{"formula": "hydroxylated bixbyite Y2O3(111), with 3.1 bridging OH per nm², after replacing 0.5 OH per nm² by Cl", "case": "1.94 nm² cell", "xc": "r²SCAN+rVV10", "remark": "from a provisional projection", "ICOHP(Cl-Y), mean for added Cl bonded to 3 Y [eV]": -1.95, "avg. Cl-Y bond order from ICOBI, added Cl on 3 Y": 0.29}